Computed values

Within r2SCAN, Cl5 Cs4 Tl1 (I4) (remark: doubtful) is found to have a directional harmonic mean hole mass ⟨1/m<sub>h</sub>*⟩⁻¹ of 2.237 mₑ. Within r2SCAN, K1 Pb1 Sb1 (P6<sub>3</sub>mc) is found to have a directional harmonic mean hole mass ⟨1/m<sub>h</sub>*⟩⁻¹ of 0.324 mₑ.